{"compound": "SrSb2", "space_group": "Fd-3m", "system": "wavelength: 532, thickness: 10", "method": "DFT (PBEsol)", "lowest plasma energy ħω_p over all polarisations [eV]": 7.12, "spectral reflectance at 532 nm [%]": 67, "quasi-static Q_LSPR (−ε1/ε2) at 532 nm": 1.05, "L*": 87, "redness (a*)": 0.00, "CIE b*": 15}